Simulation summary

compound; symmetry; method; result
MgZnRh2N2; P4/mmm; r2SCAN; "elastic constant C33 592.8 GPa; elastic constant C44 50.53 GPa; Poisson's ratio (Voigt–Reuss–Hill average) 0.328; polycrystalline P-wave velocity 5.878 km s⁻¹; aggregate shear-wave velocity V_S 2.974 km s⁻¹; Debye temperature derived from elastic moduli 434.5 K"
GaSiCN; P3m1; r2SCAN; "elastic constant C33 513.3 GPa; elastic constant C44 122.3 GPa; Poisson's ratio (Voigt–Reuss–Hill average) 0.208; Vickers hardness (empirical model) 23.00 GPa; polycrystalline P-wave velocity 9.309 km s⁻¹; aggregate shear-wave velocity V_S 5.652 km s⁻¹"